First-principles data

KCuPO4·H2O [#14] was studied in r2SCAN+U, where its density equals 3.00 g/cm³ and its energy above competing phases equals 40 meV/atom.
inverse perovskite Eu3PbO was studied in r2SCAN, where its density equals 8.85 g/cm³, its energy above competing phases equals -71 meV/atom, its cohesive energy equals 4.14 eV/atom and its states at Fermi level equals 0.39 per eV per atom.
Within r2SCAN, palladium(II) selenide [#194] is found to have a density of 8.37 g/cm³, an energy above competing phases of 90 meV/atom, a cohesive energy of 3.61 eV/atom and a states at Fermi level of 0.46 per eV per atom. As measured, PdSe (P42/m) has a density of 7.8 g/cm³.
Within r2SCAN, antiperovskite Cr3GaN (without spin polarization) is found to have a density of 7.29 g/cm³, a cohesive energy of 3.73 eV/atom and a states at Fermi level of 0.991 per eV per atom.
Sc3AlO6 [#148] was studied in PBEsol, where its density equals 3.93 g/cm³ and its energy above competing phases equals -3 meV/atom.
BaFe2O4 [Cmc21] was studied in r2SCAN+U, where its density equals 4.77 g/cm³ and its energy above competing phases equals -24 meV/atom. As measured, BaFe2O4 (Cmc21) has a density of 4.806 g/cm³ (orthorhombic, X-ray density, XRD Rietveld refinement).
melilite-type Gd2Be2GeO7 was studied in r2SCAN, where its density equals 6.39 g/cm³, its energy above competing phases equals -28 meV/atom and its cohesive energy equals 6.37 eV/atom.
CaInSb [P4/nmm] was studied in vdW-DF-cx, where its density equals 5.08 g/cm³, its energy above competing phases equals 119 meV/atom and its states at Fermi level equals 0.45 per eV per atom.
Within r2SCAN+rVV10, TlSe-type InGaTe2 [#140] is found to have a density of 6.12 g/cm³, an energy above competing phases of 79 meV/atom, a cohesive energy of 3.02 eV/atom and a states at Fermi level of 0.05 per eV per atom.
HfIrZn [#63] was studied in r2SCAN, where its density equals 14.43 g/cm³, its energy above competing phases equals -95 meV/atom, its cohesive energy equals 5.81 eV/atom and its states at Fermi level equals 0.34 per eV per atom.
Ba2CoNi4Si4 [#12] was studied in r2SCAN, where its density equals 5.63 g/cm³, its energy above competing phases equals 25 meV/atom, its cohesive energy equals 4.69 eV/atom and its states at Fermi level equals 0.40 per eV per atom.
Within r2SCAN+U+rVV10, Ti3SnO8 [#3] is found to have a density of 5.09 g/cm³ and an energy above competing phases of 15 meV/atom.
Within r2SCAN, La4Pd3Pb4 [#146] is found to have a density of 9.09 g/cm³, an energy above competing phases of 206 meV/atom, a cohesive energy of 4.21 eV/atom and a states at Fermi level of 0.61 per eV per atom.
LaSiTe3 [#14] was studied in r2SCAN+rVV10, where its density equals 5.69 g/cm³, its energy above competing phases equals 1 meV/atom and its cohesive energy equals 4.33 eV/atom.
MnCo3Ge2 [#164] was studied in r2SCAN, where its density equals 8.90 g/cm³, its energy above competing phases equals 52 meV/atom, its cohesive energy equals 4.34 eV/atom and its states at Fermi level equals 0.32 per eV per atom.
Ti2CuSb3 [#115] was studied in r2SCAN, where its density equals 7.35 g/cm³, its energy above competing phases equals 71 meV/atom, its cohesive energy equals 3.81 eV/atom and its states at Fermi level equals 0.61 per eV per atom.